Simulation summary

amorphous InGaZnO4, O atom (neighbours In at 2.04 Å (which has 4 O), Zn at 2.08 Å (5 O), In at 2.10 Å (6 O)), defect-free, quenched sample 5, 1 eV broadening, energy scale calibrated to ZnO's measured peak by LAK with a full core hole on r2SCAN geometries (remark: such values missed their lab check; a learned potential made the glass) -> oxygen K-edge XAS onset (0.25 Mb cross-section threshold) 531.30 eV, centroid energy of the O K-edge absorption spectrum between 528 and 548 eV 538.28 eV, E_peak (O K-edge XAS, peak 1 of 4) 532.9 eV, E_peak (O K-edge XAS, 2nd of 4 peaks) 538.5 eV, oxygen K-edge NEXAFS peak position (3rd peak out of 4) 540.3 eV, O K-edge XAS peak position (4th of 4 peaks) 544.2 eV